Relaxed structures from a DFT study of MoO2Cl2 adsorbed on GaN(0001), with H on three in four of the top Ga atoms

They can include metastable forms and reference structures, such as a clean host or a free molecule. Learned potentials proposed many of the starting structures, and made any amorphous part.

A slab (Cl2Ga48H18MoN48O2), relaxed in r2SCAN+rVV10 with the first 57 atoms held:
119
Lattice="11.0056 0 0 -5.5028 9.5311 0 0 0 32" pbc="T T F"
H 1.828 0.011 5
H -0.904 1.589 5
H 1.828 3.166 5
H 7.331 3.188 5
H 4.598 4.766 5
H 7.331 6.343 5
H 1.828 6.365 5
H -0.904 7.943 5
H 1.828 9.52 5
N 7.339 0.003 6.02
N 4.586 1.589 5.953
N 10.085 1.589 6.02
N 1.836 3.18 6.02
N 7.339 3.174 6.02
N -0.917 4.766 5.953
N 4.582 4.766 6.02
N -3.667 6.357 6.02
N 1.836 6.351 6.02
N -0.921 7.943 6.02
N 4.586 7.943 5.953
N -3.667 9.528 6.02
Ga 3.708 0.068 6.603
Ga 0.917 1.589 6.64
Ga 6.341 1.589 6.603
Ga 3.708 3.109 6.603
Ga -1.795 3.245 6.603
Ga 0.839 4.766 6.603
Ga 6.42 4.766 6.64
Ga -1.795 6.286 6.603
Ga 3.708 6.422 6.603
Ga 0.917 7.943 6.64
Ga 6.341 7.943 6.603
Ga 3.708 9.463 6.603
N 3.668 0 8.559
N 9.171 0 8.559
N 0.917 1.589 8.559
N 6.42 1.589 8.559
N -1.834 3.177 8.559
N 3.668 3.177 8.559
N 0.917 4.766 8.559
N 6.42 4.766 8.559
N -1.834 6.354 8.559
N 3.668 6.354 8.559
N -4.586 7.943 8.559
N 0.917 7.943 8.559
Ga 1.834 0 9.197
Ga 7.337 0 9.197
Ga -0.917 1.589 9.197
Ga 4.586 1.589 9.197
Ga 1.834 3.177 9.197
Ga 7.337 3.177 9.197
Ga -0.917 4.766 9.197
Ga 4.586 4.766 9.197
Ga -3.668 6.354 9.197
Ga 1.834 6.354 9.197
Ga -0.917 7.943 9.197
Ga 4.586 7.943 9.197
N 4.592 1.574 11.142
N 10.092 1.58 11.138
N 1.828 3.169 11.138
N 7.332 3.178 11.136
N 4.594 4.781 11.141
N 1.83 6.365 11.136
N 7.332 6.358 11.136
N -0.91 7.945 11.133
N 4.586 7.951 11.138
N -3.677 9.529 11.136
N 1.84 9.525 11.139
N -0.919 4.765 11.171
Ga 3.677 3.176 11.712
Ga 0.909 1.569 11.808
Ga 6.44 1.577 11.791
Ga 9.157 3.142 11.775
Ga 0.944 4.776 11.759
Ga 6.44 4.771 11.797
Ga -1.852 6.388 11.776
Ga 3.661 6.387 11.787
Ga 6.409 7.944 11.823
Ga 0.917 7.953 11.828
Ga -1.851 9.51 11.786
Ga 3.669 9.526 11.83
N 0.92 1.582 13.745
N 6.432 1.591 13.737
N 3.683 3.179 13.662
N 9.147 3.157 13.739
N 6.426 4.77 13.741
N -1.845 6.376 13.737
N 3.645 6.376 13.728
N -4.585 7.94 13.741
N 0.919 7.944 13.743
N -1.848 9.507 13.727
N 9.176 0.01 13.752
N 0.936 4.76 13.754
Ga -0.937 4.764 14.009
Ga 4.591 1.555 14.163
Ga 4.582 4.801 14.168
Ga 1.85 3.149 14.279
Ga 10.089 1.571 14.495
Ga 7.317 3.179 14.486
Ga 1.832 6.395 14.494
Ga 7.319 6.375 14.492
Ga -0.892 7.95 14.49
Ga 4.595 7.963 14.485
Ga -3.678 9.508 14.485
Ga 1.849 9.52 14.489
H 1.84 0.03 16.036
H 7.296 0.031 16.039
H -0.876 1.676 16.043
H 2.223 3.174 15.954
H 7.29 3.19 16.039
H 1.804 6.296 16.043
H 7.344 6.309 16.041
H -0.932 7.942 16.039
H 4.578 7.896 16.034
O 4.243 1.781 16.173
O 4.239 4.57 16.177
Mo 3.786 3.173 17.083
Cl 1.997 3.173 18.482
Cl 5.258 3.17 18.785

A slab (Cl2Ga48H18MoN48O2), relaxed in r2SCAN+rVV10 with the first 57 atoms held:
119
Lattice="11.0056 0 0 -5.5028 9.5311 0 0 0 32" pbc="T T F"
H 1.828 0.011 5
H -0.904 1.589 5
H 1.828 3.166 5
H 7.331 3.188 5
H 4.598 4.766 5
H 7.331 6.343 5
H 1.828 6.365 5
H -0.904 7.943 5
H 1.828 9.52 5
N 7.339 0.003 6.02
N 4.586 1.589 5.953
N 10.085 1.589 6.02
N 1.836 3.18 6.02
N 7.339 3.174 6.02
N -0.917 4.766 5.953
N 4.582 4.766 6.02
N -3.667 6.357 6.02
N 1.836 6.351 6.02
N -0.921 7.943 6.02
N 4.586 7.943 5.953
N -3.667 9.528 6.02
Ga 3.708 0.068 6.603
Ga 0.917 1.589 6.64
Ga 6.341 1.589 6.603
Ga 3.708 3.109 6.603
Ga -1.795 3.245 6.603
Ga 0.839 4.766 6.603
Ga 6.42 4.766 6.64
Ga -1.795 6.286 6.603
Ga 3.708 6.422 6.603
Ga 0.917 7.943 6.64
Ga 6.341 7.943 6.603
Ga 3.708 9.463 6.603
N 3.668 0 8.559
N 9.171 0 8.559
N 0.917 1.589 8.559
N 6.42 1.589 8.559
N -1.834 3.177 8.559
N 3.668 3.177 8.559
N 0.917 4.766 8.559
N 6.42 4.766 8.559
N -1.834 6.354 8.559
N 3.668 6.354 8.559
N -4.586 7.943 8.559
N 0.917 7.943 8.559
Ga 1.834 0 9.197
Ga 7.337 0 9.197
Ga -0.917 1.589 9.197
Ga 4.586 1.589 9.197
Ga 1.834 3.177 9.197
Ga 7.337 3.177 9.197
Ga -0.917 4.766 9.197
Ga 4.586 4.766 9.197
Ga -3.668 6.354 9.197
Ga 1.834 6.354 9.197
Ga -0.917 7.943 9.197
Ga 4.586 7.943 9.197
N 1.831 0.012 11.126
N -0.913 1.579 11.137
N 1.826 3.173 11.134
N 7.339 3.177 11.129
N 4.589 4.77 11.141
N 1.832 6.363 11.135
N 7.332 6.354 11.131
N -0.912 7.937 11.139
N 4.582 7.948 11.14
N 1.837 9.521 11.139
N 4.59 1.586 11.164
N -0.92 4.769 11.169
Ga 9.169 0.003 11.816
Ga 0.912 1.586 11.828
Ga 6.455 1.582 11.778
Ga 9.165 3.146 11.776
Ga 3.65 3.192 11.754
Ga 0.944 4.772 11.779
Ga 6.432 4.762 11.789
Ga -1.856 6.378 11.787
Ga 3.661 6.366 11.786
Ga 0.918 7.943 11.834
Ga -4.582 7.956 11.773
Ga -1.852 9.503 11.774
N 0.917 1.593 13.74
N 6.451 1.591 13.74
N 3.65 3.182 13.732
N 9.159 3.151 13.732
N 0.933 4.767 13.739
N 6.432 4.753 13.714
N 3.661 6.354 13.731
N 0.911 7.937 13.746
N -4.566 7.968 13.687
N -1.838 9.508 13.729
N 9.166 0.004 13.758
N -1.875 6.368 13.774
Ga 4.597 1.574 14.011
Ga -0.926 4.76 14.023
Ga 4.599 4.766 14.278
Ga 4.607 7.954 14.274
Ga 7.264 6.367 14.417
Ga 1.825 0.015 14.479
Ga -0.899 1.576 14.503
Ga 1.804 3.154 14.491
Ga 7.34 3.185 14.494
Ga 1.826 6.375 14.495
Ga -0.895 7.946 14.509
Ga 1.835 9.504 14.507
H -0.912 1.629 16.048
H 1.893 3.219 16.039
H 7.359 3.224 16.04
H 1.865 6.317 16.041
H -3.76 6.691 16.037
H -3.623 9.53 16.024
H 7.312 0.011 16.052
H -0.947 7.943 16.055
O 4.742 4.754 16.178
O 4.945 7.771 16.17
H 3.957 4.567 16.736
Mo 5.641 6.385 16.982
Cl 7.328 6.095 18.498
Cl 4.001 5.955 18.589

A slab (Cl2Ga48H18MoN48O2), relaxed in r2SCAN+rVV10 with the first 57 atoms held:
119
Lattice="11.0056 0 0 -5.5028 9.5311 0 0 0 32" pbc="T T F"
H 1.828 0.011 5
H -0.904 1.589 5
H 1.828 3.166 5
H 7.331 3.188 5
H 4.598 4.766 5
H 7.331 6.343 5
H 1.828 6.365 5
H -0.904 7.943 5
H 1.828 9.52 5
N 7.339 0.003 6.02
N 4.586 1.589 5.953
N 10.085 1.589 6.02
N 1.836 3.18 6.02
N 7.339 3.174 6.02
N -0.917 4.766 5.953
N 4.582 4.766 6.02
N -3.667 6.357 6.02
N 1.836 6.351 6.02
N -0.921 7.943 6.02
N 4.586 7.943 5.953
N -3.667 9.528 6.02
Ga 3.708 0.068 6.603
Ga 0.917 1.589 6.64
Ga 6.341 1.589 6.603
Ga 3.708 3.109 6.603
Ga -1.795 3.245 6.603
Ga 0.839 4.766 6.603
Ga 6.42 4.766 6.64
Ga -1.795 6.286 6.603
Ga 3.708 6.422 6.603
Ga 0.917 7.943 6.64
Ga 6.341 7.943 6.603
Ga 3.708 9.463 6.603
N 3.668 0 8.559
N 9.171 0 8.559
N 0.917 1.589 8.559
N 6.42 1.589 8.559
N -1.834 3.177 8.559
N 3.668 3.177 8.559
N 0.917 4.766 8.559
N 6.42 4.766 8.559
N -1.834 6.354 8.559
N 3.668 6.354 8.559
N -4.586 7.943 8.559
N 0.917 7.943 8.559
Ga 1.834 0 9.197
Ga 7.337 0 9.197
Ga -0.917 1.589 9.197
Ga 4.586 1.589 9.197
Ga 1.834 3.177 9.197
Ga 7.337 3.177 9.197
Ga -0.917 4.766 9.197
Ga 4.586 4.766 9.197
Ga -3.668 6.354 9.197
Ga 1.834 6.354 9.197
Ga -0.917 7.943 9.197
Ga 4.586 7.943 9.197
N 1.831 0.011 11.127
N -0.912 1.579 11.137
N 1.826 3.172 11.134
N 7.338 3.178 11.13
N 4.588 4.77 11.141
N 1.833 6.363 11.134
N 7.332 6.354 11.133
N -0.911 7.939 11.137
N 4.583 7.948 11.14
N 1.838 9.522 11.139
N 4.59 1.585 11.164
N -0.919 4.767 11.168
Ga 9.17 0.002 11.818
Ga 0.912 1.586 11.829
Ga 6.456 1.582 11.778
Ga 9.164 3.145 11.776
Ga 3.65 3.191 11.753
Ga 0.946 4.771 11.777
Ga 6.429 4.762 11.792
Ga -1.851 6.378 11.779
Ga 3.661 6.367 11.788
Ga 0.919 7.944 11.833
Ga -4.585 7.956 11.776
Ga -1.852 9.503 11.774
N 0.917 1.591 13.742
N 6.452 1.594 13.74
N 3.65 3.179 13.73
N 9.158 3.153 13.732
N 0.935 4.765 13.736
N 6.426 4.758 13.72
N 3.661 6.354 13.729
N 0.914 7.94 13.745
N -4.566 7.967 13.692
N -1.838 9.508 13.73
N 9.168 0.005 13.756
N -1.863 6.369 13.764
Ga 4.598 1.573 14.011
Ga -0.921 4.758 14.02
Ga 4.591 4.766 14.28
Ga 4.606 7.955 14.297
Ga 7.283 6.372 14.385
Ga 1.824 0.013 14.484
Ga -0.901 1.574 14.503
Ga 1.804 3.153 14.488
Ga 7.339 3.188 14.496
Ga 1.828 6.376 14.493
Ga -0.889 7.948 14.508
Ga 1.84 9.506 14.507
H -0.913 1.637 16.047
H 1.898 3.221 16.037
H 7.356 3.228 16.042
H 1.853 6.311 16.039
H 7.158 6.463 15.998
H -3.626 9.519 16.029
H 7.306 0.016 16.051
H -0.949 7.935 16.053
O 4.69 4.734 16.194
O 4.843 7.782 16.172
H 3.88 4.505 16.691
Mo 5.502 6.388 17.062
Cl 3.837 5.966 18.616
Cl 7.177 6.457 18.608

A slab (Ga48H18N48), relaxed in r2SCAN+rVV10 with the first 57 atoms held:
114
Lattice="11.0056 0 0 -5.5028 9.5311 0 0 0 28" pbc="T T F"
H 1.828 0.011 5
H -0.904 1.589 5
H 1.828 3.166 5
H 7.331 3.188 5
H 4.598 4.766 5
H 7.331 6.343 5
H 1.828 6.365 5
H -0.904 7.943 5
H 1.828 9.52 5
N 7.339 0.003 6.02
N 4.586 1.589 5.953
N 10.085 1.589 6.02
N 1.836 3.18 6.02
N 7.339 3.174 6.02
N -0.917 4.766 5.953
N 4.582 4.766 6.02
N -3.667 6.357 6.02
N 1.836 6.351 6.02
N -0.921 7.943 6.02
N 4.586 7.943 5.953
N -3.667 9.528 6.02
Ga 3.708 0.068 6.603
Ga 0.917 1.589 6.64
Ga 6.341 1.589 6.603
Ga 3.708 3.109 6.603
Ga -1.795 3.245 6.603
Ga 0.839 4.766 6.603
Ga 6.42 4.766 6.64
Ga -1.795 6.286 6.603
Ga 3.708 6.422 6.603
Ga 0.917 7.943 6.64
Ga 6.341 7.943 6.603
Ga 3.708 9.463 6.603
N 3.668 0 8.559
N 9.171 0 8.559
N 0.917 1.589 8.559
N 6.42 1.589 8.559
N -1.834 3.177 8.559
N 3.668 3.177 8.559
N 0.917 4.766 8.559
N 6.42 4.766 8.559
N -1.834 6.354 8.559
N 3.668 6.354 8.559
N -4.586 7.943 8.559
N 0.917 7.943 8.559
Ga 1.834 0 9.197
Ga 7.337 0 9.197
Ga -0.917 1.589 9.197
Ga 4.586 1.589 9.197
Ga 1.834 3.177 9.197
Ga 7.337 3.177 9.197
Ga -0.917 4.766 9.197
Ga 4.586 4.766 9.197
Ga -3.668 6.354 9.197
Ga 1.834 6.354 9.197
Ga -0.917 7.943 9.197
Ga 4.586 7.943 9.197
N 1.823 0 11.134
N -0.912 1.58 11.134
N 1.824 3.169 11.133
N 7.34 3.178 11.13
N -3.672 6.362 11.133
N 1.828 6.364 11.132
N -0.909 7.943 11.132
N 4.589 7.952 11.135
N 1.841 9.521 11.134
N 4.589 1.58 11.163
N -0.917 4.765 11.164
N 4.59 4.774 11.162
Ga 3.643 3.175 11.731
Ga 0.909 1.578 11.83
Ga 6.459 1.577 11.774
Ga 9.168 3.143 11.778
Ga 0.944 4.771 11.778
Ga 6.458 4.771 11.78
Ga -1.847 6.382 11.778
Ga 3.651 6.4 11.775
Ga 0.917 7.949 11.83
Ga 6.41 7.948 11.826
Ga -1.861 9.496 11.775
Ga 3.673 9.529 11.829
N 9.173 0.001 13.743
N 0.918 1.591 13.74
N 6.449 1.591 13.729
N 3.652 3.176 13.745
N 9.149 3.16 13.737
N 0.935 4.759 13.735
N 6.442 4.769 13.732
N -1.846 6.377 13.735
N 3.647 6.374 13.73
N -4.581 7.945 13.74
N 0.921 7.94 13.74
N -1.845 9.507 13.731
Ga 4.602 1.559 14.009
Ga -0.926 4.766 14.012
Ga 4.593 4.794 14.012
Ga 1.81 0.002 14.49
Ga 10.096 1.564 14.491
Ga 1.788 3.15 14.502
Ga 7.332 3.179 14.497
Ga -3.679 6.389 14.496
Ga 1.818 6.371 14.494
Ga -0.885 7.943 14.494
Ga 4.601 7.968 14.488
Ga 1.857 9.504 14.492
H 1.873 0.024 16.036
H 7.296 0.029 16.037
H -0.916 1.638 16.037
H 1.886 3.204 16.044
H 7.288 3.193 16.044
H 1.834 6.305 16.039
H 7.346 6.307 16.04
H -0.93 7.941 16.04
H 4.58 7.893 16.034
